Calculated properties

Calculations on SnMoS3Te in P3m1, No. 156 (under 4 GPa pressure) with rVV10 yield a mean atomic volume of 21 Å³/atom.

With Stillinger-Weber (force field), we obtain for Zn4S2SeTe in I-42m a mean atomic volume of 23 Å³/atom.

With PBEsol, we obtain for V2In in I4/mmm (+3% uniaxial strain along [001]) a mean atomic volume of 16 Å³/atom.

Calculations on ScHfTaO6 in P42nm (+1.5% uniaxial strain along [100]) with MACE-MPA-0+D3(BJ) (machine-learned potential) yield a mean atomic volume of 12 Å³/atom.